Sc6HfNb5O24 in P-1 was studied in r2SCAN, where its average volume per atom equals 11.7 Å³/atom.
Within r2SCAN, AsMnO4 in P21/c is found to have a largest atomic magnetic moment of 3.24 μ_B, a volume magnetization μ0M of 0.00 T and a FM stabilisation energy against the most favourable competing order of -1 meV per magnetic atom.
Within PBEsol, Hf3N4Na in R-3m is found to have an average volume per atom of 12.2 Å³/atom.
A neutral Sn vacancy in K14Ni8Sn9O32 in P1 was studied in r2SCAN+U, where its change in net magnetic moment per vacancy equals 0.00 μ_B.
Within r2SCAN, Si3P4 in I-42m is found to have a calculated band-gap energy of 0.69 eV.
Within SCAN, O6Ti3V in R3 is found to have a mass per unit volume of 4.70 g/cc and an electronic DOS g(EF) of 0.17 per eV per atom.
YRu6As4 in P-6m2 was studied in r2SCAN, where its shear modulus G equals 101 GPa and its E equals 263 GPa.
K12Hg2BiTe5 in R-3m was studied in r2SCAN+rVV10, where its incompressibility equals 15 GPa.